formula & space group & theory & remark & energy relative to the composition-weighted average of Sr$_{4}$PBr$_{5}$ and Ba$_{4}$PBr$_{5}$ in their C2/m forms [meV atom⁻¹] \\
\hline
Sr$_{3}$BaPBr$_{5}$ & Imm2 & PBEsol & doubtful: the cell and its end members may not have kept one structure & -2.718 \\